Tm3InO in Pm-3m by r2SCAN+rVV10 -> E_form -1.62 eV per atom
SrIrIn2 in Cmcm by r2SCAN+rVV10 -> E_form -0.51 eV per atom
delafossite CuCoO2 in R-3m by r2SCAN meta-GGA -> E_form -1.11 eV per atom
Cd2Ga2O5 in R3m by r2SCAN meta-GGA -> E_form -1.55 eV per atom